Computed values

We ran r2SCAN meta-GGA on thiospinel CuIr2S4 (Fd-3m) and found that its density ρ is 8.00 g/cm3, its energy above the convex hull of competing phases is -42 meV atom⁻¹, its atomization energy per atom is 4.77 eV per atom and its N(EF) is 0.56 per eV per atom. When it is measured, the density is 7.84 g/cm³ (cuproiridisite).
When MgBeSi (P4/nmm) is calculated with r2SCAN meta-GGA, the density ρ is 2.28 g/cm3, the energy above the convex hull of competing phases is 108 meV atom⁻¹, the atomization energy per atom is 3.39 eV per atom and the N(EF) is 0.18 per eV per atom.
We ran r2SCAN meta-GGA on rock-salt LuSe (Fm-3m) and found that its density ρ is 9.57 g/cm3, its energy above the convex hull of competing phases is 47 meV atom⁻¹, its atomization energy per atom is 5.19 eV per atom and its N(EF) is 0.46 per eV per atom.
When MoSb4 (P4/mcc) is calculated with r2SCAN+rVV10, the density ρ is 7.52 g/cm3, the atomization energy per atom is 3.33 eV per atom and the N(EF) is 0.37 per eV per atom.
We ran r2SCAN meta-GGA on ZnNiGe (F-43m) and found that its density ρ is 7.47 g/cm3, its energy above the convex hull of competing phases is 48 meV atom⁻¹, its atomization energy per atom is 3.50 eV per atom and its N(EF) is 0.42 per eV per atom.
When RbH2IBr2 (Cm) is calculated with r2SCAN+rVV10, the density ρ is 3.41 g/cm3, the energy above the convex hull of competing phases is 23 meV atom⁻¹ and the atomization energy per atom is 2.41 eV per atom.
When WH2 (Fm-3m) is calculated with r2SCAN meta-GGA, the density ρ is 14.56 g/cm3, the atomization energy per atom is 3.87 eV per atom and the N(EF) is 0.30 per eV per atom.
When LiSi6S (R-3m) is calculated with r2SCAN+rVV10, the density ρ is 2.23 g/cm3, the energy above the convex hull of competing phases is 37 meV atom⁻¹ and the atomization energy per atom is 4.54 eV per atom.